Computed values

| Compound | Case | Functional | Remark | ¹H isotropic hyperfine coupling constant [MHz] | ¹H hyperfine coupling tensor principal component (smallest in magnitude) [MHz] | A_mid(¹H) (hyperfine principal value of intermediate magnitude) [MHz] | ¹H A-tensor principal value (largest by absolute value) [MHz] |
|---|---|---|---|---|---|---|---|
| a-InGaZnO (In:Ga:Zn = 3:1:1) | H atom (neighbours In at 1.83 Å (which has 5 O), In at 1.97 Å (4 O); nearest O at 2.79 and 2.79 Å) at an O vacancy holding one H (charge 0; as H on metal; the missing O was bonded to 3 In; nearest metals In at 2.0 Å, In at 2.1 Å, In at 2.1 Å, Ga at 3.5 Å and In at 3.8 Å) | HSE06 on r2SCAN geometries | not checked against measurements; a learned potential made the glass; it may ionize in a larger cell; this form is never the stable one in HSE06 | 89 | 85.0 | 87.0 | 94.0 |